CsBiO2 in C2/c by DFT-HSE06 -> calculated E_g 3.42 eV
monoclinic lithium difluorophosphate in C2/m by DFT-HSE06 -> calculated E_g 7.64 eV
monoclinic Pb3SI3Br in P21/m by HSE06+D3 -> calculated E_g 2.56 eV
hexagonal boron sulfide in P-6c2 by DFT-HSE06 -> calculated E_g 2.77 eV; vs experiment: B2S3 (phase not stated): band gap = 3.7 eV
monoclinic NaSrTi2VSiO10 in C2 by GW (G0W0@r2SCAN) -> calculated E_g 4.88 eV
Na5LiB2P4 in P-1 by DFT-HSE06 -> calculated E_g 2.54 eV
trigonal cesium bismuth bromide in P-3m1 by HSE06+D3 -> calculated E_g 3.12 eV; vs experiment: band gap = 2.5 eV
orthorhombic CsZnH3 in Immm by r2SCAN+rVV10 -> calculated E_g 4.04 eV